Calculated properties

* gaseous Mg2(dmamp)2(acac)2, from the crystal with space group P-1, 1 formula unit per primitive cell: rev-vdW-DF2 μ 0.00 D, lowest harmonic vibrational frequency 12 cm-1, average magnesium–oxygen bond length 1.994 Å, average magnesium–nitrogen bond length 2.253 Å, mean bridged Mg-Mg distance 3.036 Å